According to r²SCAN, the ThGe2 (001) surface (space group Cmcm, #63) has a work function Φ of 3.71 eV.
At the r²SCAN level, the Y3Th2Sn3 (11-22) surface (space group P63/mcm, #193) shows a work function Φ of 3.39 eV.
According to r²SCAN, the AuAl (100) surface (space group P212121, #19) has a work function Φ of 4.42 eV.
At the r²SCAN level, the (001) surface of PrNiGa (space group P4/nmm) (no spin) shows a work function Φ of 2.30 eV.
According to LDA, the (0001) surface of Ag2Ta6N5 (space group P-3m1) has a work function Φ of 4.62 eV.
At the r²SCAN level, the (110) surface of Ho3Ga5 (space group Cmcm) shows a work function Φ of 4.05 eV.
At the r²SCAN level, the NiGa4N5 (001) surface (space group P-4m2, #115) shows a work function Φ of 5.00 eV.
According to r²SCAN, the (20-1) surface of CuMnS2 (space group C2/m) has a work function Φ of 5.06 eV.
According to r²SCAN, the Mo3Al2C (210) surface (space group P4132, #213) has a work function Φ of 4.34 eV.
At the r²SCAN level, the TaFeGe (100) surface (space group F-43m, #216) shows a work function Φ of 3.51 eV.
According to r²SCAN, the IrGe2 (111) surface (space group Cmce, #64) has a work function Φ of 4.82 eV.
According to r²SCAN, the (211) surface of Tm2Ru3Ge5 (space group Ibam) has a work function Φ of 4.22 eV.
According to r²SCAN, the HoPd2Ge (110) surface (space group Pnma, #62) has a work function Φ of 4.21 eV.
At the r²SCAN level, the Mn4GaB4 (010) surface (space group Immm, #71) shows a work function Φ of 4.76 eV.
At the r²SCAN level, the Mn2Ga5 (310) surface (space group P4/mbm, #127) shows a work function Φ of 4.36 eV.
At the r²SCAN level, the Pa3O (051) surface (space group Immm, #71) shows a work function Φ of 3.23 eV.
At the r²SCAN level, the YZn2 (011) surface (space group Imma, #74) shows a work function Φ of 3.34 eV.
According to r²SCAN, the Sm2WC2 (103) surface (space group P42/mnm, #136) has a work function Φ of 2.68 eV.
At the r²SCAN level, the (130) surface of YPdIn2 (space group Cmcm) shows a work function Φ of 3.79 eV.
At the r²SCAN level, the V3Mn5Si16 (33-2) surface (space group C2/m, #12) shows a work function Φ of 4.39 eV.
According to r²SCAN, the (116) surface of HfCo2Si2 (space group I4/mmm) (no spin) has a work function Φ of 4.40 eV.
According to r²SCAN, the Zr4Ge2Bi (100) surface (space group Cmce, #64) has a work function Φ of 4.35 eV.
At the r²SCAN level, the MnGaGe (001) surface (space group P4/nmm, #129) shows a work function Φ of 4.78 eV.
At the r²SCAN level, the Nb4PS4 (110) surface (space group I4/mcm, #140) shows a work function Φ of 4.74 eV.